Calculated properties

* (101̄0)-oriented palladium silicide surface in P6̄2m, outer planes as cut: Pd/Pd/Si/Pd at depths of 0.0/1.2/1.5/1.9 Å: RPBE//rev-vdW-DF2 (remark: not checked against measurements) work function 4.3 eV; vs lab value: Pd2Si (P-62m): work function = 5.1 eV (approximate mid-value of reported values)
* amorphous In-Ga oxide (In:Ga = 3:1), O atom (bonded to 4 In; 2.34 Å from the defect) at an O vacancy (charge +2; the missing O was bonded to 4 In; nearest metals In at 2.4 Å, In at 2.5 Å, In at 2.6 Å, In at 3.1 Å and In at 3.2 Å): HSE06 on r2SCAN geometries (remark: such values missed their lab check; a learned potential made the glass; includes a lasting rearrangement of the glass) quadrupole coupling C_Q of ¹⁷O -2.09 MHz